## TiAs2S5 (C2)
vdW-DF-cx results
net magnetic moment μ: 0.0 μB per atom

## La2MgReO6 (P21/c)
r2SCAN results
net magnetic moment μ: 0.0 μB per atom

## BPO4 (boron phosphate) (Pc)
HSE06 results
net magnetic moment μ: 0.0 μB per atom

## Na2Cr3Si2O8 (P4)
r2SCAN+U results
remark: the magnetic order is undecided
net magnetic moment μ: 0.3 μB per atom

## Hg3CdCl4 (C2/m)
r2SCAN+D4 results
net magnetic moment μ: 0.0 μB per atom

## Cs2InNbSe4 (C2)
r2SCAN+rVV10 results
net magnetic moment μ: 0.0 μB per atom

## RbAgAc2Se4 (R-3m)
r2SCAN+rVV10 results
net magnetic moment μ: 0.0 μB per atom

## BaRu2O5F2 (C2)
r2SCAN+rVV10 results
net magnetic moment μ: 0.0 μB per atom